First-principles data

compound & case & theory & remark & smallest pseudocubic lattice constant [Å] & intermediate axis length of the pseudocubic unit cell [Å] & largest pseudocubic lattice parameter [Å] \\
\hline
ZrO2 with the antipolar Pbca structure & clamped to the polar phase's (101) plane at -1% biaxial strain, in its own lowest orientation & r²SCAN+rVV10 & not checked against measurements & 5.010 & 5.074 & 5.254 \\